Simulation summary

Compound	Symmetry	Case	Functional	Remark	Result
BaSrIn	-	(110) film, about 14 Å thick	HISS	-	WF 2.8 eV
sinoite (disilicon dinitride oxide)	-	-	DFT-HSE06	-	theoretical energy gap 6.6 eV
tetragonal intermetallic LaSc5Al4	P4/mmm	barium incorporated on the lanthanum sublattice (BaLa), 1 out of 4	DFT-HSE06	-	density of electronic states g(E) within roughly 0.4 eV on either side of the Fermi level 0.468 states/eV per atom
monoclinic Sn3Ge3Se3STe2	Cm	-	PET-OMat-S (machine-learned potential)	-	Hill shear modulus 16.05 GPa; Young's modulus (Voigt–Reuss–Hill average) 40.99 GPa; highest Γ-point phonon frequency of the simulation cell 223.6 cm^-1; energy of mixing ΔE_mix (reference states: Sn3Ge3Se4Te2 and Sn3Ge3S4Te2, both in space group Cm) -1.516 meV/atom; Poisson's ratio (Hill) 0.277; longitudinal sound velocity v_l (polycrystalline) 3.062 km s⁻¹
CsRb4Br5	Immm	K substituting for Rb (site 2 of 2), 1 in 12	HLE17	-	theoretical largest E_g near the Fermi energy 5.830 eV; theoretical energy gap between occupied and unoccupied states 5.830 eV
orthorhombic Pb2SnS3 (lead tin sulfide)	Imm2	-	DFT-PBEsol	-	formation energy from the elements -0.5 eV/atom
Ti3Ga	Pmmn	(100) surface, 6.9 Å film	DFT-r2SCAN	-	mean distance to the closest neighbouring atom 2.682 Å; film thickness (nucleus to nucleus) 4.595 Å; shortest interatomic distance 2.583 Å
CdZn4S4Te	C2	-	DFT-PBEsol	-	theoretical energy gap 0.4 eV
tetragonal CdRh2O4 (cadmium rhodium oxide)	I41/amd	platinum incorporated on the rhodium sublattice (PtRh), 1 out of 8	DFT-r2SCAN	doubtful	ΔE_sub 2.1 eV
tetragonal MgLaRhSi2 (magnesium lanthanum rhodium silicide)	I-4m2	-	vdW-DF-cx	-	theoretical energy gap 0.0 eV
zinc blende indium mononitride	-	tungsten incorporated on the indium sublattice (WIn), 1 out of 27	DFT-HSE06	doubtful	total spin moment m_s of the cell 0.000 μ_B; largest local spin magnetic moment μ_spin 0.000 μ_B
orthorhombic Y8ON5	Cmmm	-	MACE-MPA-0 (machine-learned potential)	-	Hill shear modulus 84.55 GPa; Young's modulus (Voigt–Reuss–Hill average) 204.3 GPa; highest Γ-point phonon frequency of the simulation cell 477.3 cm^-1; energy of mixing ΔE_mix (reference states: Y4N3 and Y4O3, both in space group I4/mmm) -15.83 meV/atom; Poisson's ratio (Hill) 0.208; longitudinal sound velocity v_l (polycrystalline) 6.410 km s⁻¹
Sc2PAs	R-3m	(11-20) surface, 3.8 Å film	DFT-HSE06	doubtful: it includes the strain energy of another functional's geometry	γ_surf 1.3 J/m²
zinc blende cadmium monosulfide	-	rhenium incorporated on the cadmium sublattice (ReCd), 1 out of 16	DFT (LDA)	doubtful: it includes the strain energy of another functional's geometry	ΔE_sub 4.0 eV
hexagonal Hf4AlC2Se	P-6m2	-	DFT-r2SCAN	-	a-axis length 3.349 Å; c lattice constant 13.35 Å; density 10.80 g/cm^3; mean distance to the closest neighbouring atom 2.429 Å; shortest interatomic distance 2.274 Å
tetragonal intermetallic Fe4CoGa	P4/mmm	tin incorporated on the gallium sublattice (SnGa), 1 out of 4	PBEsol+DMFT	-	maximum PM-phase persistent d-shell moment 2.364 μ_B; highest instantaneous on-site magnetic moment of the d electrons 2.653 μ_B